- Hg3Zn2SeTe4 (Imm2), (010) surface, 4.4 Å film: HISS conduction band minimum below the vacuum level 3.4 eV
- BaAuO2 (#12): TM density of electronic states g(E) within roughly 0.4 eV on either side of the Fermi level 1.106 states/eV per atom
- (100) Sc3PdO surface (#140), 9.0 Å slab: HSE (remark: doubtful: it includes the strain energy of another functional's geometry) γ_surf 1.5 J m⁻²
- PdCu5Zn6 (Cmmm): HSE density of electronic states g(E) within roughly 0.4 eV on either side of the Fermi level 0.223 states/eV per atom
- La3IrIn3Sn2 (#157), neutral vacancy on the La sublattice, 27 atoms per supercell: HSE density of electronic states g(E) within roughly 0.4 eV on either side of the Fermi level 0.285 states/eV per atom
- MgCd2HgSe4 (#121): SevenNet-l3i5 (machine-learned potential) single-crystal elastic constant C44 19.96 GPa, polycrystalline Poisson's ratio ν (Hill average) 0.352
- CuO (#87), neutral H interstitial, 32 atoms per supercell: r2SCAN+D3(BJ) density of electronic states g(E) within roughly 0.4 eV on either side of the Fermi level 0.515 states/eV per atom
- Cs2Rb2Na4SeS3 (#107): GGA-PBEsol CBM effective mass 0.26 m0
- (10-10) In2S3 surface (#167), 3.8 Å slab: GGA-PBEsol γ_surf 0.2 J m⁻²
- (11-20) SrRuFeO6 surface (#149), 5.0 Å slab: r²SCAN net spin moment 0.4 μB per atom
- Sr2AuZn4Al3 (#115), neutral vacancy on the Sr sublattice, 40 atoms per supercell: SG4 density of electronic states g(E) within roughly 0.4 eV on either side of the Fermi level 0.433 states/eV per atom
- ThRhSb (F-43m), P substituting for Sb, 1 in 8: HSE calculated largest energy gap near the Fermi level 1.122 eV, calculated ε(lowest unoccupied) − ε(highest occupied) 1.122 eV